Calculated properties

- amorphous La76Al24 oxide: r2SCAN+rVV10 (remark: a learned potential made the glass) dens. 5.744 g/cm3, elastic modulus (E) 84.4 GPa, ⟨CN_cation⟩ 6.01, mean bond length 2.354 Å, ΔE_form -3.60 eV/atom